{"compound": "ordered Hf₂OsAl₁.₅In₁.₅", "space_group": "No. 187", "system": "1 + 1 superlattice", "method": "PET-OMAD-S (machine-learned potential)", "Voigt–Reuss–Hill shear modulus [GPa]": 65.78, "polycrystalline Young's modulus (Hill) [GPa]": 171.0, "highest Gamma-point phonon wavenumber of the calculated cell [cm⁻¹]": 429.5, "Hill-averaged Poisson ratio": 0.300, "isotropic aggregate V_P [km s⁻¹]": 4.449, "aggregate shear-wave velocity V_S [km s⁻¹]": 2.379}
{"compound": "ordered Hf₀.₅Zr₀.₅I₂Cl", "space_group": "No. 5", "system": "1 + 1 superlattice", "method": "r2SCAN+D3(BJ)", "mean interatomic distance between zirconium and its 8 nearest neighbouring atoms [Å]": 2.880, "mean interatomic distance between hafnium and its 8 nearest neighbouring atoms [Å]": 2.853}
{"compound": "Co2LiGe", "space_group": "Fm-3m", "method": "HSE03", "remark": "doubtful: the average over energy may be far from the value at the Fermi level itself, and can even change the other way", "DOS within ~0.4 eV of E_F [states/eV per atom]": 0.278}
{"compound": "Zr-Co-Rh compound Zr₄CoRh", "space_group": "No. 123", "system": "1 + 1 superlattice", "method": "SOGGA", "DOS within ~0.4 eV of E_F [states/eV per atom]": 1.023, "degree of spin polarisation around E_F [%]": -4.90, "maximum site-projected spin moment [μ_B]": 0.774}
{"compound": "VMoSe₂Te₂", "space_group": "No. 156", "method": "rev-vdW-DF2", "magnetic moment [μ_B/atom]": 0.13}
{"compound": "rubidium aluminum bismuth hydride RbAlBiH", "space_group": "No. 160", "method": "hybrid DFT (HSE06)", "average volume per atom [A^3/atom]": 29.2}
{"compound": "W-Ni compound WNi₂", "space_group": "No. 63", "method": "SevenNet-0 (machine-learned potential)", "Debye temperature from elastic constants [K]": 323.1}
{"compound": "ordered TiMoS₂.₅Se₁.₅", "space_group": "No. 8", "method": "rev-vdW-DF2", "average volume per atom [A^3/atom]": 19.1}